Calculations on cubic spinel CoFe2O4 (element: O) with r2SCAN+U, with a core hole yield a range of O 1s core-level binding energies across sites (r2SCAN+U) of 0.00 eV. With r2SCAN+U, with a core hole, we obtain for Cu3 Mo2 O9 [P-1] (element: O) a range of O 1s core-level binding energies across sites (r2SCAN+U) of 0.78 eV.